Computed values

Compound; Symmetry; System; Method; Result
Sr3GaN3 (strontium gallium nitride); P6_3/m, #176; (0001) slab, film 8.1 angstroms in thickness; PBE; calculated energy band gap 0.75 eV
Cd4ZnTe5 (cadmium zinc telluride); Imm2, #44; (100) slab, film 4.6 angstroms in thickness; PET-OMat-S (machine-learned potential); surface energy γ 0.16 J m-2